Computed values

In2Se [P63/mmc] was studied in r2SCAN-L, where its theoretical energy band gap equals 0.00 eV.

orthorhombic C4H11NO2Te [Pmn2_1, orthorhombic] (under 6 GPa pressure) was studied in rVV10 (remark: without LO-TO splitting), where its highest phonon wavenumber at q = 0 (without LO–TO splitting) equals 3279 cm^-1.